First-principles data

According to r2SCAN meta-GGA, Hf2Ga3 in Fdd2 has an average Hf Bader charge of 1.27 e and an average Ga Bader charge of -0.85 e.

At the r2SCAN meta-GGA level, full-Heusler LuPd2Sn shows an average Lu Bader charge of 1.68 e, an average Pd Bader charge of -0.88 e and an average Sn Bader charge of 0.08 e.

According to r2SCAN meta-GGA, Sr2Pd6BiSb in #12 has an average Sr Bader charge of 1.46 e, an average Pd Bader charge of -0.50 e, an average Bi Bader charge of -0.04 e and an average Sb Bader charge of 0.12 e.

At the r²SCAN+U level, CaNpO2(SeO3)2 in P-1 shows an average Ca Bader charge of 1.67 e, an average Np Bader charge of 2.93 e, an average Se Bader charge of 2.09 e and an average O Bader charge of -1.10 e.

According to r²SCAN+U, Ca2CoO4 in Immm has an average Ca Bader charge of 1.59 e, an average Co Bader charge of 1.69 e and an average O Bader charge of -1.22 e.

According to r2SCAN meta-GGA, Ti2Co2In in #65 has an average Ti Bader charge of 1.30 e, an average Co Bader charge of -1.13 e and an average In Bader charge of -0.34 e.

At the r2SCAN meta-GGA level, Fe2RuIr9 in #123 shows an average Fe Bader charge of 0.91 e, an average Ru Bader charge of 0.42 e and an average Ir Bader charge of -0.25 e.

At the r²SCAN+U level, MnRh2O4 in #227 shows an average Mn Bader charge of 1.51 e, an average Rh Bader charge of 1.35 e and an average O Bader charge of -1.05 e.

According to r2SCAN meta-GGA, CrNi5Sb in P4/mmm has an average Cr Bader charge of 0.86 e, an average Ni Bader charge of -0.22 e and an average Sb Bader charge of 0.24 e.

At the r2SCAN meta-GGA level, LaPdAuSi2 in #119 shows an average La Bader charge of 1.60 e, an average Pd Bader charge of -0.65 e, an average Au Bader charge of -0.97 e and an average Si Bader charge of 0.01 e.

According to r2SCAN meta-GGA, MgSnGe2O6 in #15 has an average Mg Bader charge of 1.77 e, an average Sn Bader charge of 1.46 e, an average Ge Bader charge of 2.49 e and an average O Bader charge of -1.37 e.

At the r²SCAN+U level, TlHgPuBr6 in #163 shows an average Tl Bader charge of 0.74 e, an average Hg Bader charge of 0.80 e, an average Pu Bader charge of 1.96 e and an average Br Bader charge of -0.58 e.

According to r2SCAN meta-GGA, Y2FeAgC in P4/mmm has an average Y Bader charge of 1.69 e, an average Fe Bader charge of -0.04 e, an average Ag Bader charge of -1.47 e and an average C Bader charge of -1.88 e.

At the r2SCAN meta-GGA level, Ca3Al2N4 in #52 shows an average Ca Bader charge of 1.47 e, an average Al Bader charge of 2.44 e and an average N Bader charge of -2.32 e.

According to r2SCAN meta-GGA, Ca4PdAu2 in #166 has an average Ca Bader charge of 1.33 e, an average Pd Bader charge of -1.42 e and an average Au Bader charge of -1.95 e.

At the r2SCAN meta-GGA level, Y6Zn2Ga in #71 shows an average Y Bader charge of 1.05 e, an average Zn Bader charge of -1.91 e and an average Ga Bader charge of -2.49 e.

According to r²SCAN+rVV10, C6H8Cl2N4 in C2/c has an average C Bader charge of 0.33 e, an average H Bader charge of 0.36 e, an average N Bader charge of -0.85 e and an average Cl Bader charge of -0.76 e.

At the r2SCAN meta-GGA level, SrPtWO6 in #149 shows an average Sr Bader charge of 1.72 e, an average Pt Bader charge of 1.64 e, an average W Bader charge of 3.12 e and an average O Bader charge of -1.08 e.

At the r2SCAN meta-GGA level, LaY2Au3 in #123 shows an average La Bader charge of 1.42 e, an average Y Bader charge of 1.74 e and an average Au Bader charge of -1.64 e.

According to r²SCAN+rVV10, AgIrBr4 in #12 has an average Ag Bader charge of 0.50 e, an average Ir Bader charge of 0.68 e and an average Br Bader charge of -0.30 e.

According to r2SCAN meta-GGA, Sc6AlP2Se3 in #12 has an average Sc Bader charge of 1.59 e, an average Al Bader charge of -1.48 e, an average P Bader charge of -1.89 e and an average Se Bader charge of -1.43 e.

According to r²SCAN+rVV10, K3Mn2S4 in #15 has an average K Bader charge of 0.81 e, an average Mn Bader charge of 1.19 e and an average S Bader charge of -1.20 e.

According to r2SCAN meta-GGA, LaAuO2 in #194 has an average La Bader charge of 2.16 e, an average Au Bader charge of 0.30 e and an average O Bader charge of -1.23 e.

At the r²SCAN+U level, NiSbO(PO4)2 in #62 shows an average Ni Bader charge of 1.58 e, an average Sb Bader charge of 3.20 e, an average P Bader charge of 3.88 e and an average O Bader charge of -1.39 e.

At the r2SCAN meta-GGA level, Y2GeSi2 in #71 shows an average Y Bader charge of 1.60 e, an average Ge Bader charge of -0.75 e and an average Si Bader charge of -1.23 e.

According to r2SCAN meta-GGA, YMgAu2 in #225 has an average Y Bader charge of 1.78 e, an average Mg Bader charge of 1.56 e and an average Au Bader charge of -1.67 e.

At the r²SCAN+U level, CrSnF5 in #71 shows an average Cr Bader charge of 2.08 e, an average Sn Bader charge of 1.73 e and an average F Bader charge of -0.76 e.

At the r²SCAN+rVV10 level, K6Po2O in #164 shows an average K Bader charge of 0.75 e, an average Po Bader charge of -1.50 e and an average O Bader charge of -1.51 e.

According to r2SCAN meta-GGA, ScHf2Zn2 in Cmcm has an average Sc Bader charge of 1.40 e, an average Hf Bader charge of 0.50 e and an average Zn Bader charge of -1.20 e.

According to r2SCAN meta-GGA, CeGdCu2O2Te2 in P4mm has an average Ce Bader charge of 1.98 e, an average Gd Bader charge of 2.05 e, an average Cu Bader charge of 0.24 e, an average O Bader charge of -1.36 e and an average Te Bader charge of -0.89 e.

According to r2SCAN meta-GGA, YFe in #63 has an average Y Bader charge of 1.39 e and an average Fe Bader charge of -1.39 e.

According to r2SCAN meta-GGA, Hf6CuAl2 in P-62m has an average Hf Bader charge of 0.75 e, an average Cu Bader charge of -1.90 e and an average Al Bader charge of -1.30 e.